DFT results

| compound | theory | remark | nearest surface Si distance from adsorbate Nb [Å] | shortest Nb-Nb bond length at the adsorbate/surface interface [Å] | nearest surface Si distance from adsorbate C [Å] | nearest surface Nb distance from adsorbate C [Å] | nearest surface Nb distance from adsorbate O [Å] | nearest surface Si distance from adsorbate O [Å] |
|---|---|---|---|---|---|---|---|---|
| Nb(cyclo[CCHCHCHCH])(CO)4 adsorbed on Si-terminated NbSi2(10-12) | rev-vdW-DF2 | the surface itself rearranges; some starts fell apart, so it may be short-lived | 2.81 | 3.11 | 1.88 | 2.23 | 2.16 | 1.73 |